Calculated properties

Within DD-PBE0 on HSE06 geometries, Cu_i in m-hafnia (charge +2, spin 1/2, about Ci symmetry, nucleus: Hf with 7 O at 2.04 to 2.23 Å and 1 Cu at 2.55 Å, 2.55 Å from the atom with the most spin, mean of 2 alike) (remark: hardly checked against measurements for such a metal; the isotropic part lacks core polarization) is found to have an A_iso(¹⁷⁷Hf) of -5.46 MHz and a dipolar ¹⁷⁷Hf hyperfine coupling constant T (A∥ = a_iso + 2T) of -0.31 MHz.